Simulation summary

We ran PBEsol on r2SCAN geometries on Mg at an Ti site in a-TiB2 (avg. over sites) (remark: not checked against measurements; a learned potential made the glass; other atoms move most in some hops; some hops end in hardly any well; sites were chosen for an easy hop of the host's atom) and found that its barrier to hop into a neighbouring Ti vacancy is 0.74 eV and its activation energy of the vacancy hop relative to Ti's own (barrier difference less binding) is -1.14 eV.
We ran PBEsol on r2SCAN geometries on Nb at an Ti site in a-Ti38B25N37 (avg. over sites) (remark: not checked against measurements; a learned potential made the glass; the electronic state varies in some hops; sites were chosen for an easy hop of the host's atom) and found that its barrier to hop into a neighbouring Ti vacancy is 1.65 eV and its activation energy of the vacancy hop relative to Ti's own (barrier difference less binding) is 0.37 eV.